{"formula": "α-cristobalite SiO2(101) with 4.9 single silanols per nm²", "case": "band of the symmetric Ru-C stretch of CH bonded to two C and Ru (mixed with the skeletal bend at Ru bonded to seven C and O; one mode per cell) at the reacting site before the step O-Ru(C5H5)(CO)2* + H2O → O-Ru(OH)(CO)2* + CpH (earlier: RuCpEt(CO)2 binds at O-H and loses Et as C2H6), 1.6 nm² cell", "xc": "rev-vdW-DF2", "mean length of the stretching bonds [Å]": 2.293}